Computed values

Task: estimate the rev-vdW-DF2 on r2SCAN+rVV10 geometries result for the reaction Si-H + HF → Si-F + H2 of one molecule with one Si-H bond in silicon-rich hydrogenated amorphous silicon nitride (SiN:H) with 13% H (modelled as Si52N56H16) (at one 1.49 Å bond picked for a low transition state, with the attacked Si bonded to 1 H, 2 N and 1 Si, and the leaving H to 1 Si) (remark: not checked against measurements; the glass is a bond-switching model).
Answer: energy of the molecule beside the bond before it reacts (relative to the free gas and the empty glass) -0.54 eV

Task: estimate the harmonic transition-state theory on rev-vdW-DF2 result for the reaction Co(cyclo[CCHCHCHCH])* → Co* + cyclo[CCHCHCHCH]* on Co/Si-terminated CoSi(100) precovered with 15.4 Si per nm² (surface cell area 1.17 nm²) (remark: this method missed its lab check on clean surfaces' barriers; the surface itself rearranges; the layer rearranges into a higher form than its reference, and a lower one may exist; the barrier may be too high, as the path starts above the reactants' lowest state; the saddle has no imaginary mode on a rigid slab).
Answer: log10 of the backward rate constant in s⁻¹ (300 °C, per site at unit coverages) -7.2

Task: estimate the r²SCAN result for Te at the Σ5 (310)[001] symmetric tilt grain boundary in fcc Cu (substituting for Cu 1.6 Å from the boundary plane, one solute atom per 0.81 nm²) (remark: this method missed its lab check).
Answer: segregation energy from a substitutional site in bulk Cu (negative if bound) -0.54 eV

Q: What does transition-state theory on ωB97M-V//r2SCAN+rVV10 give for the reaction O-H* + ZrCp(NMe2)3 → O-Zr(NMe2)3* + CpH (ZrCp(NMe2)3 = (cyclopentadienyl)tris(dimethylamido)zirconium) on amorphous SiO2 with 4.1 OH per nm² (1.45 nm² cell, gas at 10 Pa) (remark: r2SCAN+rVV10 missed its lab check on sticking probabilities; a lower path may exist; includes a surface proton's move; one patch of a glass that a learned potential made; the saddle may be that of another motion; the slab has a lower form; with estimated vibrations)?
A: The log10 of the net rate per site in s⁻¹, ignoring competing reactions (150 °C) is -6.7, the log10 of the net rate per site in s⁻¹, ignoring competing reactions (250 °C) is -6.8, the log10 of the net rate per site in s⁻¹, ignoring competing reactions (350 °C) is -6.8 and the log10 of the net rate per site in s⁻¹, ignoring competing reactions (450 °C) is -6.8.